Simulation summary

## CuInI4 (I-4)
r2SCAN+rVV10 results
average Bader volume of Cu: 16.6 Å3
average Bader volume of In: 22.0 Å3
average Bader volume of I: 46.3 Å3

## Sr3YAl8 (R3m)
r2SCAN meta-GGA results
average Bader volume of Sr: 19.1 Å3
average Bader volume of Y: 18.5 Å3
average Bader volume of Al: 24.3 Å3

## HfNb5 (Cmmm)
r2SCAN meta-GGA results
average Bader volume of Hf: 16.7 Å3
average Bader volume of Nb: 19.0 Å3

## ScSbTe (I4/mmm)
r2SCAN+rVV10 results
average Bader volume of Sc: 12.3 Å3
average Bader volume of Sb: 28.6 Å3
average Bader volume of Te: 35.3 Å3

## MoPd6Ag (P4/mmm)
r2SCAN meta-GGA results
average Bader volume of Mo: 13.2 Å3
average Bader volume of Pd: 15.4 Å3
average Bader volume of Ag: 15.4 Å3

## C14H18N4O2S2Si (C2)
r2SCAN+rVV10 results
average Bader volume of N: 14.5 Å3
average Bader volume of H: 6.4 Å3
average Bader volume of Si: 2.6 Å3
average Bader volume of C: 9.8 Å3
average Bader volume of O: 14.8 Å3
average Bader volume of S: 33.3 Å3

## Rb3Li2PbCl9 (P-3m1)
r2SCAN+rVV10 results
average Bader volume of Rb: 28.6 Å3
average Bader volume of Li: 3.6 Å3
average Bader volume of Pb: 16.1 Å3
average Bader volume of Cl: 32.2 Å3

## SrAs (Pbca)
r2SCAN+rVV10 results
average Bader volume of Sr: 21.1 Å3
average Bader volume of As: 39.1 Å3

## ZrNi2Ge3 (I4/mmm)
r2SCAN meta-GGA results
average Bader volume of Zr: 14.6 Å3
average Bader volume of Ni: 13.4 Å3
average Bader volume of Ge: 16.8 Å3

## NaBe4SbO7 (P63mc)
r2SCAN meta-GGA results
average Bader volume of Na: 8.2 Å3
average Bader volume of Be: 1.4 Å3
average Bader volume of Sb: 8.5 Å3
average Bader volume of O: 13.0 Å3

## SnN2F2 (Cm)
r2SCAN+rVV10 results
average Bader volume of Sn: 23.5 Å3
average Bader volume of N: 18.3 Å3
average Bader volume of F: 16.8 Å3

## Li5CuF8 (R-3m)
r2SCAN meta-GGA results
average Bader volume of Li: 2.9 Å3
average Bader volume of Cu: 6.9 Å3
average Bader volume of F: 14.3 Å3

## Ga7Te10 (R32)
r2SCAN+rVV10 results
average Bader volume of Ga: 17.7 Å3
average Bader volume of Te: 41.0 Å3

## HgVBr2 (P2/c)
r2SCAN+U+rVV10 results
average Bader volume of Hg: 38.5 Å3
average Bader volume of V: 11.8 Å3
average Bader volume of Br: 30.7 Å3

## Sr4La2Sb3O2 (I4/mmm)
r2SCAN+rVV10 results
average Bader volume of Sr: 19.2 Å3
average Bader volume of La: 26.0 Å3
average Bader volume of Sb: 52.3 Å3
average Bader volume of O: 16.9 Å3

## Mg3GaSn2 (C2/c)
r2SCAN meta-GGA results
average Bader volume of Mg: 7.7 Å3
average Bader volume of Ga: 30.9 Å3
average Bader volume of Sn: 39.1 Å3

## Ag14AuIn (Amm2)
r2SCAN meta-GGA results
average Bader volume of Ag: 17.4 Å3
average Bader volume of Au: 20.5 Å3
average Bader volume of In: 17.4 Å3

## ordered Sc3AsSe0.5S1.5 (C2/m)
r2SCAN meta-GGA results
average Bader volume of Sc: 11.0 Å3
average Bader volume of As: 28.9 Å3
average Bader volume of Se: 28.5 Å3
average Bader volume of S: 25.6 Å3

## Cs2Sn3Br8 (C2/m)
r2SCAN+rVV10 results
average Bader volume of Cs: 40.2 Å3
average Bader volume of Sn: 23.9 Å3
average Bader volume of Br: 41.2 Å3

## CsRbGeI4 (I4mm)
r2SCAN+rVV10 results
average Bader volume of Cs: 41.0 Å3
average Bader volume of Rb: 32.2 Å3
average Bader volume of Ge: 18.5 Å3
average Bader volume of I: 52.3 Å3

## SrIrSn (C2/m)
r2SCAN meta-GGA results
average Bader volume of Sr: 20.2 Å3
average Bader volume of Ir: 28.1 Å3
average Bader volume of Sn: 30.9 Å3

## MoCrRuPt (Pmmm)
r2SCAN meta-GGA results
average Bader volume of Mo: 13.5 Å3
average Bader volume of Cr: 9.9 Å3
average Bader volume of Ru: 15.4 Å3
average Bader volume of Pt: 18.2 Å3

## Tl2CdSnBr6 (R3)
r2SCAN+rVV10 results
average Bader volume of Tl: 34.9 Å3
average Bader volume of Cd: 16.9 Å3
average Bader volume of Sn: 22.6 Å3
average Bader volume of Br: 37.7 Å3

## ScMgNiIr (F-43m)
r2SCAN meta-GGA results
average Bader volume of Sc: 9.8 Å3
average Bader volume of Mg: 5.2 Å3
average Bader volume of Ni: 17.7 Å3
average Bader volume of Ir: 28.3 Å3